Simulation summary

Compound	Case	Method	Result
sapphire (aluminum oxide)	Hg on the Al site, charge +1, spin 1, about C3 symmetry, nucleus: Al with 6 O at 1.84 to 1.98 Å, 3.27 Å from the atom with the most spin, mean of 3 alike	DD-PBE0 on HSE06 geometries	²⁷Al quadrupolar coupling constant 2.64 MHz; net spin within the atom's Voronoi cell -0.001 electrons
2H-aluminum nitride	O on the N site paired with Sc on the Al site, charge 0, spin 1/2, about C1 symmetry, nucleus: Al with 4 N at 1.87 to 1.91 Å, 3.0 Å from the atom with the most spin	hybrid DFT (HSE06)	²⁷Al quadrupolar coupling constant -2.36 MHz; asymmetry of the EFG tensor 0.38; net spin within the atom's Voronoi cell 0.063 electrons; l = 0 projected spin population in the atom's PAW sphere -0.001 electrons; p-projected spin magnetization within the atom's PAW sphere 0.005 electrons; d contribution to the site's PAW-sphere spin magnetisation 0.007 electrons